Formula; Symmetry; System; Functional; Computed band gap E_g [eV]
CaAu2AgZn2; P-3m1; (0001) plane strained biaxially by -2%; r2SCAN+SOC; 0.00
TaRh2; Cmcm; (010) plane strained biaxially by -3.6%; HSE06; 0.00
YPt3P; P4mm; -2% biaxial strain in the (001) plane; HSE06; 0.00
InAl5P6; R3; -; v2-sregTM; 2.03